Calculated properties

formula; symmetry; system; method; remark; result
cubic IrAl; No. 221; randomly distributed Al_Ir substitutional defects, 24% of Ir sites, equivalent to 11.8 per 100 total lattice sites; r²SCAN on PBEsol geometries; a cell changed shape, which a film might not allow; "estimated relative weight of Ir states in the Fermi-level PDOS 87 %; estimated relative weight of Al states in the Fermi-level PDOS 13 %"
tetragonal ditungsten nitride; No. 141; randomly distributed Cl_N substitutional defects, 36% of N sites, equivalent to 12.0 per 100 total lattice sites; r²SCAN on PBEsol geometries; "the lattice partly rebuilt itself on relaxing; a cell changed shape, which a film might not allow; not fully relaxed"; "estimated relative weight of W states in the Fermi-level PDOS 94 %; estimated relative weight of N states in the Fermi-level PDOS 4 %; estimated relative weight of Cl states in the Fermi-level PDOS 2 %"
cubic PdAl; No. 198; random vacancies on the Al sublattice, 12% of Al sites, equivalent to 6.2 per 100 total lattice sites; r²SCAN on PBEsol geometries; -; "estimated relative weight of Al states in the Fermi-level PDOS 15 %; estimated relative weight of Pd states in the Fermi-level PDOS 85 %"
Al3Lu; Pm-3m; antisite disorder, long-range order parameter 0.74, where 1 is ordered and 0 random; r²SCAN on PBEsol geometries; -; "estimated relative weight of Lu states in the Fermi-level PDOS 68 %; estimated relative weight of Al states in the Fermi-level PDOS 32 %"
trigonal Ni2Al3; No. 164; random vacancies on the Al sublattice, 5% of Al sites, equivalent to 3.0 per 100 total lattice sites; r²SCAN on PBEsol geometries; -; "estimated relative weight of Al states in the Fermi-level PDOS 16 %; estimated relative weight of Ni states in the Fermi-level PDOS 84 %"
amorphous W65P35; -; melt-quenched; r²SCAN on PBEsol geometries; a learned potential made the glass; "approximate tungsten share of the summed partial densities of states at the Fermi energy 95 %; approximate phosphorus share of the summed partial densities of states at the Fermi energy 5 %"
hexagonal ruthenium; No. 194; B atoms dispersed at random in the lattice interstices, 12.0 for every 100 atomic sites of the perfect crystal; r²SCAN on PBEsol geometries; -; "estimated relative weight of Ru states in the Fermi-level PDOS 99 %; estimated relative weight of B states in the Fermi-level PDOS 1 %"
NiAl; Pm-3m; randomly placed interstitial O atoms, 2.8 per 100 lattice sites; r²SCAN on PBEsol geometries; not fully relaxed; "estimated relative weight of Ni states in the Fermi-level PDOS 90 %; estimated relative weight of Al states in the Fermi-level PDOS 8 %; estimated relative weight of O states in the Fermi-level PDOS 1 %"